Calculated properties

KNaCdO2 (C2/m) by DFT (LDA) => formation energy -1.31 eV/atom
cubic perovskite BaMoO3 (Pm-3m) by DFT-HSE06 => formation energy -2.33 eV/atom [lab value: formation enthalpy = -289 kcal/mol (298 K)]
Ta3CrMo2 (P4/mmm) by r2SCAN+rVV10 (remark: doubtful: it includes the strain energy of another functional's geometry) => formation energy -0.07 eV/atom
TaRhCo (P63/mmc) by MACE-MPA-0 (machine-learned potential) => formation energy -0.41 eV/atom
Hf2N2Se (P-3m1) by DFT-PBEsol => formation energy -1.72 eV/atom
WMoVCrC2 (P4mm) by MACE-MPA-0 (machine-learned potential) => formation energy -0.09 eV/atom
SrRu2SiP (I4mm) by PET-OMat-S (machine-learned potential) => formation energy -0.79 eV/atom
Zr3CN (R-3) by DFT-HSE06 => formation energy -1.12 eV/atom